DFT results

DFT-HSE06 gives a B-for-N substitution in ordered Sc₀.₁₂₅Al₀.₈₇₅N in Cm (an ordered alloy, on the 2a site with 4 Al neighbours at a mean 1.94 Å) an emission FWHM at 300 K for electron capture in charge state 0 of 0.62 eV.
DD-RSH-CAM predicts that a Mg-for-Ga substitution in wurtzite gallium(III) nitride in P6₃mc (remark: this method missed its lab check on levels) has an emission FWHM at 300 K for electron capture in charge state 0 of 0.48 eV.
DFT-HSE06 predicts that a B-for-C substitution in Si₂CN₄ (silicon carbodiimide nitride) in Aea2 (remark: not checked against measurements) has an emission FWHM at 300 K for electron capture in charge state 0 of 0.65 eV.
DD-RSH-CAM predicts that a Fe-for-Ge substitution in alpha-quartz germania in P3₁21 (remark: this method missed its lab check on levels) has an emission FWHM at 300 K for electron capture in charge state 0 of 0.80 eV.